First-principles data

SiGe in Pm by r2SCAN+rVV10 -> calculated widest gap near the Fermi level 0.654 eV, calculated gap between filled and empty levels 0.654 eV [experiment: Si0.5Ge0.5 (alloy, amorphous): optical gap 1.43 eV (film, hydrogenated a-Si,Ge:H, about 50 at.% Ge, magnetron sputtered, Tauc plot)]
cubic antiperovskite Ca3PbO by LDA (remark: doubtful) -> longitudinal speed of sound in a polycrystal 5.022 km/s, transverse speed of sound in a polycrystal 3.123 km/s, elastic Debye temperature 369.9 K
tetragonal TiO2 in I4/m, Nb_Ti defect, sublattice concentration 1/12 by r2SCAN -> substitution energy 1.21 eV
rhombohedral Tl2O in R-3m by r2SCAN+D3(BJ) -> calculated smallest direct gap 0.927 eV
cubic ThPt2 in Fd-3m, Sr_Th defect, sublattice concentration 1/8 by r2SCAN+SOC -> density of states within about 0.4 eV of the Fermi level 0.619 states/eV per atom
Pd2Te2SeS in Pm by PBE -> lattice constant a 4.959 Å, lattice constant b 3.910 Å, lattice constant c 6.769 Å
zircon-type HfSiO4, (110) slab, d_slab = 6.9 Å by PBEsol -> calculated band gap 4.36 eV [experiment: bulk HfSiO4 (amorphous): band gap 6.0 eV]
Na3PS4 in I-43m, (001) surface, 6.9 Å film by PBE+D3 -> ionization potential 6.05 eV
GeSiO4 in C2, (001) surface, 19.0 Å film by RPBE -> electron affinity 4.41 eV
orthorhombic Si2CGe in Pmn2_1 by TPSS (remark: doubtful) -> density of states within about 0.4 eV of the Fermi level 0.111 states/eV per atom
monoclinic ordered SnS1.5Se0.5 in Cm by PBE+D3(BJ) -> formation energy -0.48 eV per atom
rocksalt ZnO by HSE06@PBE -> calculated widest gap near the Fermi level 2.712 eV, calculated gap between filled and empty levels 2.712 eV [experiment: ZnO (P63mc): band gap 3.34 eV]
InN, (110)-oriented slab, ~8 Å thick by PBEsol -> work function 4.54 eV
triclinic GeSi5 in P-1, Sn_Ge defect, sublattice concentration 1/4 by PBE -> substitution energy 0.58 eV
SnGeSi2O8 in Pm by MACE-MPA-0 (machine-learned potential) -> volume 9.5 Å³ per atom
TeSe in C2, neutral H interstitial, 36-atom cell by PBE -> calculated widest gap near the Fermi level 0.347 eV, calculated gap between filled and empty levels 0.000 eV [experiment: undoped Se0.5Te0.5 (alloy, P3121): optical gap 0.75 eV (approximate, nominal composition, optical absorption)]